## (100) orthorhombic PdNiGeSi surface (Pmn2$_{1}$), 3.4 Å thin film
PBEsol results
surface energy per unit area: 1.5 J m⁻²